Calculated properties

Compound  Space group  Functional  Remark  Result
K₃La₂TbS₆  C2/m  HSE06 hybrid DFT  doubtful: it includes the strain energy of another functional's geometry  mixing enthalpy with respect to R3̄m KTbS₂ and R3̄m KLaS₂ 4.634 meV/atom
KNO2  Cm  HSE06 hybrid DFT  -  calculated Eg^dir 4.667 eV